Simulation summary

When gaseous Si(OH)(OEt) (name: ethoxo(hydroxo)silicon) is calculated with CCSD(T)//ωB97X-D3(BJ) (remark: not checked against measurements), the vertical ionization energy is 9.36 eV and the adiabatic ionization energy is 8.72 eV.

When A15 Mo₃Sn (Pm-3n) is calculated with r2SCAN + SOC + Boltzmann transport (remark: the same calculation in r2SCAN missed its lab check), the electron mean free path at 295 K, as ρλ over the phonon-limited resistivity is 5.49 nm and the current-weighted electron mean free path at 295 K is 5.66 nm.

When Y_Mo in free-standing monolayer 2H-MoS₂ is calculated with hybrid DFT (HSE06) (remark: may be a broken-symmetry spin state; such sites, shapes and spins missed their lab check), the net spin moment (charge 0) is 1 μB and the net spin moment (charge -1) is 0.0 μB.

We ran HSE06 on r2SCAN geometries on an In atom (neighbours O at 2.08, 2.14, 2.17, 2.21, 2.27 and 2.31 Å; nearest metal In at 3.21 Å; 4.69 Å from the defect) at an O vacancy (charge +1; the missing O was bonded to 4 In; nearest metals In at 2.2 Å, In at 2.2 Å, In at 2.3 Å, In at 2.3 Å and In at 3.4 Å) in In-Ga-Zn oxide (amorphous, 10:1:1 metal atomic ratio) (remark: a learned potential made the glass; it may ionize in a larger cell; this form is never the stable one in HSE06) and found that its net s spin on the atom (in its PAW sphere) is 0.006 electrons, its net p spin on the atom (in its PAW sphere) is 0.003 electrons and its net d spin on the atom (in its PAW sphere) is 0.001 electrons.

When the aqueous equilibrium [Ga(H2O)6]³⁺ + C4H5NO4²⁻ ⇌ [Ga(C4H5NO4)(H2O)3]⁺ + 3 H2O (ligand, in any protonation state: L-aspartate) is calculated with r2SCAN-D4/SMD//B3LYP-D4 with no outer waters (remark: the same calculation in ωB97M-V/SMD missed its lab check; the method's mean absolute error on like measurements is 8.8 log units), the log10 of the binding constant at 25 °C is 33.7.

We ran r2SCAN+rVV10 on a surface Zn atom (bonded to 3 O, and to O of the adsorbate; 0.9 Å below the adsorbate-free surface's top heavy atom) beside the adsorbed product of the step O-AlMeCl* + H2O → O-AlCl(OH)* + CH4 (earlier: AlMe2Cl monomer binds at O-H and loses Me as CH4) on a-InGaZnO₄ with OH coverage of 6.9 nm⁻² (θ = 0.86 nm⁻²) (remark: one small patch, and a learned potential made the glass; the surface is metastable, as it has a lower form; the product may have lower forms) and found that its shortest bond length Zn-O is 1.85 Å, its longest bond length Zn-O is 2.02 Å and its bond length Zn-O (to the adsorbate) is 2.19 Å.

We ran DFT (LDA) on lanthanum–cerium co-doped tetragonal Hf₀.₅Zr₀.₅O₂ (P42/nmc), on 12.5% and 6.25% of cation sites respectively, with 3.12% of O sites vacant as compensation (no applied stress, one SQS realization with cell contents Hf₁₃Zr₁₃La₄Ce₂O₆₂) (remark: not checked against measurements; the tetragonal cell is distorted, and is tetragonal only on average) and found that its shortest edge of the pseudocubic cell is 5.126 Å, its middle edge of the pseudocubic cell is 5.131 Å and its longest edge of the pseudocubic cell is 5.140 Å.

When the gas-phase dissociation SeCl(OEt)⁻ → Se(OEt) + Cl⁻ is calculated with ωB97M-V//ωB97X-D3(BJ) (remark: not checked against measurements), the dissociation energy at 0 K is 0.74 eV.